{"compound": "M-phase (P21/c) HfO₂ (110) film with 8 layers of metal ions and vacuum on both sides", "system": "with 3 HF taken up on each face per 38 Å² cell", "method": "one-shot HSE06 on r2SCAN+rVV10 orbitals and geometries", "remark": "not checked against measurements", "E_surf (mean of both faces, relative to the crystal and free HF at 0 K) [J/m2]": -0.86, "E_form from bulk monoclinic P21/c and free molecular HF at 0 K [meV per cation]": -254.1, "total-energy change on adsorption per HF added to the pristine slab (negative if stabilizing) [eV]": -1.872}
{"compound": "M-phase (P21/c) ZrO₂ (110) film with 6 layers of metal ions and vacuum on both sides", "system": "bare", "method": "r2SCAN on r2SCAN+rVV10 geometries", "remark": "not checked against measurements", "E_surf (mean of both faces) [J/m2]": 1.48, "energy with respect to the bulk monoclinic (P21/c) phase [meV per cation]": 593.3, "absolute value of the vacuum-level discontinuity across the film [eV]": 0.00}